Within DFT-PBEsol, Zr2GaGeTe2 (space group P-4m2, #115) is found to have an electron-phonon resistivity at 300 K of 21 uOhm cm.
Within DFT-PBEsol, Y2NaPo3 (space group P-3m1, #164) is found to have an electron-phonon resistivity at 300 K of 73 uOhm cm.